{"compound": "InAl3La2", "space_group": "Pmm2, no. 25", "system": "-1% equibiaxial strain in (001)", "method": "DFT (PBE)", "density of electronic states g(E) within roughly 0.2 eV on either side of the Fermi level [states/eV per atom]": 0.511}